Computed values

crystal, symmetry, system, theory, remark, E_surf [J m⁻²]
SnGeS2, P21/m, (30-1) surface, r2SCAN+rVV10, -, 0.3
CuZn2GaTe4, I-4, (102) surface, r²SCAN, -, 0.3
SnWO4, P213, (110) surface, r²SCAN, -, 0.3
Sb3AsO6, R-3m, (02-21) surface, r2SCAN+rVV10, -, 0.3
ScSe, "P63/mmc, no. 194", (10-11) surface, r²SCAN, -, 0.8
brownmillerite Ca2Al2O5, -, (211) surface, r²SCAN, -, 1.6
Ba2Sr2AsPH2, "P21, no. 4", (011) surface, r2SCAN+rVV10, -, 0.6
Ni5Ga2Te2, "P-3m1, no. 164", (0001) surface, r²SCAN, -, 0.1
orthorhombic PrScO3, -, (100) surface, r²SCAN, -, 1.3
TlCoTe2, P-3m1, (0001) surface, r²SCAN, -, 0.2
Zr2TiGeO8, I-4, (100) surface, r2SCAN+rVV10, -, 1.7
TlGeTe2, P21/c, (100) surface, r²SCAN, -, 0.1
K3CuSn4, "Pmmn, no. 59", (120) surface, r²SCAN, perhaps lowered by a distortion, 0.3
TmYO2(O2), Cm, (010) surface, r²SCAN, -, 1.5
chalcopyrite CuBTe2, -, (102) surface, r²SCAN, -, 0.4
HgZn2AsI3, Pmm2, (100) surface, r2SCAN+rVV10, -, 0.3
CuGe2, Fm-3m, (331) surface, r²SCAN, -, 0.7
Mo4ReSi3, "I4/mcm, no. 140", (301) surface, r²SCAN, -, 2.6
TaNb6Al, "Pmm2, no. 25", (121) surface, r²SCAN, -, 2.4
LiY6Al3Se14, "P3, no. 143", (10-10) surface, r2SCAN+rVV10, -, 0.8
Fe5CoB2, "Amm2, no. 38", (113) surface, r²SCAN, -, 2.7
Fe8Co3Pt, "I4/mmm, no. 139", (105) surface, r²SCAN, -, 2.7
Ta2CuZn3, P63/mmc, (10-12) surface, r²SCAN, -, 2.3
antiperovskite Sc3InN, Pm-3m, (110) surface, r²SCAN, -, 1.9